First-principles data

FeIrPt6 in I4/mmm was studied in PET-OMat-S (machine-learned potential), where its heat of formation equals -0.10 eV atom⁻¹. MgCd3S3Se in Cm was studied in PET-OMAD-S (machine-learned potential), where its heat of formation equals -0.80 eV atom⁻¹. Within hybrid DFT (HSE06), Al2K2SSe3 in P1 is found to have a heat of formation of -1.32 eV atom⁻¹. Within vdW-DF3-opt1, Ba5MgSr4 in P4/mmm (remark: doubtful: it includes the strain energy of another functional's geometry) is found to have a heat of formation of 0.02 eV atom⁻¹. PtTi2 in I4/mmm was studied in OFR2 (remark: doubtful: it includes the strain energy of another functional's geometry), where its heat of formation equals -0.73 eV atom⁻¹. Within PET-OMat-S (machine-learned potential), Bi2Ca3HNa in Immm is found to have a heat of formation of -0.73 eV atom⁻¹. Within vdW-DF2, AlGa2InO6 in C2/c (remark: doubtful: it includes the strain energy of another functional's geometry) is found to have a heat of formation of -2.21 eV atom⁻¹. Within DFT (r2SCAN), CdCu6Mg3PdPt in R3m is found to have a heat of formation of -0.28 eV atom⁻¹. Within DFT (r2SCAN), Co2Ni3 in I4/mmm is found to have a heat of formation of -0.02 eV atom⁻¹. Within DFT (PBEsol), BaCo2N2 in I4/mcm is found to have a heat of formation of -0.48 eV atom⁻¹. Pd4Te in P-421c was studied in DFT (r2SCAN), where its heat of formation equals -0.20 eV atom⁻¹. Within DFT (r2SCAN), Br6Tl2Zr in R-3 (remark: doubtful: it includes the strain energy of another functional's geometry) is found to have a heat of formation of -1.51 eV atom⁻¹. W4Sn2Te7SSe4 in P1 was studied in r²SCAN+rVV10 (remark: doubtful: it includes the strain energy of another functional's geometry), where its heat of formation equals -0.13 eV atom⁻¹. BiPb2Pd10Sb in I4/mmm was studied in DFT (PBEsol), where its heat of formation equals -0.28 eV atom⁻¹. B3V in R-3m was studied in hybrid DFT (HSE06) (remark: doubtful: it includes the strain energy of another functional's geometry), where its heat of formation equals -0.56 eV atom⁻¹. Co3Rh2Ru2 in R3m was studied in DFT (r2SCAN), where its heat of formation equals 0.09 eV atom⁻¹.